DFT results

formula & case & theory & remark & mean out-of-plane polar cation-anion offset in the bulk [Å] \\
\hline
shorted capacitor of wurtzite Al0.67Sc0.33N (0001) between a platinum (111) bottom electrode and a tungsten (110) top electrode & 8 cation planes thick, ordered alloy with zigzag chains of the rarer cation, fcc Pt and bcc W strained to fit the film, abrupt single-domain model, polarized away from the top interface & r2SCAN+rVV10 & not checked against measurements & 0.50 \\